First-principles data

stannite Cu2ZnGeS4, iridium incorporated on the copper sublattice (Ir_Cu), 1 out of 8 | rMS-RPBEl (remark: doubtful: the moment doesn't fit the electron count, so bands are partly filled on this k-mesh) | net magnetic moment of the simulation cell (spin only) 0.666 μ_B | largest atomic spin magnetic moment 0.343 μ_B
Ba2AgO6I [R-3], neutral silver on the iodine site (Ag_I), 40-atom simulation cell | DFT-PBEsol (remark: doubtful: the moment doesn't fit the electron count, so bands are partly filled on this k-mesh) | net magnetic moment of the simulation cell (spin only) 1.806 μ_B | largest atomic spin magnetic moment 0.132 μ_B
NaLa2RuO6 [P21/c], Ba substituting for La, 1 in 8 | HISS (remark: not the ground state) | net magnetic moment of the simulation cell (spin only) 11 μ_B | largest atomic spin magnetic moment 1.945 μ_B
In6Ga2TeSe7, neutral indium vacancy (V_In) (site 3 of 6) in a sheet, 32-atom simulation cell | MS1 (remark: doubtful) | net magnetic moment of the simulation cell (spin only) 0.333 μ_B | largest atomic spin magnetic moment 0.044 μ_B